Simulation summary

Formula; Symmetry; Case; Method; Remark; Result
the gas-phase reaction Ti(OH)(OMe)3 → Ti(OMe)3 + OH; -; -; a collision-limit estimate on PBE0-D3(BJ); not checked against measurements; "upper bound on log10(k∞/s⁻¹) at 200 °C -28.8; upper bound on log10(k∞/s⁻¹) at 300 °C -20.6; upper bound on log10(k∞/s⁻¹) at 400 °C -14.9"
platinum dialuminide; Fm-3m; free-standing (110) slab, 0.21 nm thick,, 1 atomic layer, 300 K, current along [1-10]; PBEsol + non-self-consistent spin-orbit coupling on rescaled r2SCAN geometries; not checked against measurements; "ballistic electrical conductance per unit width with a rigid -0.2 eV shift of the Fermi level 2.47 G₀/nm; ballistic electrical conductance per unit width with a rigid -0.1 eV shift of the Fermi level 2.79 G₀/nm; ballistic electrical conductance per unit width with a rigid +0.1 eV shift of the Fermi level 3.32 G₀/nm; ballistic electrical conductance per unit width with a rigid +0.2 eV shift of the Fermi level 3.41 G₀/nm"